| crystal | symmetry | system | functional | remark | density of states within about 0.2 eV of the Fermi level [states/eV per atom] |
|---|---|---|---|---|---|
| hexagonal In$_{5}$Sr | P6/mmm | (11-20) slab, 10.3 Å thick | BLYP | doubtful | 0.515 |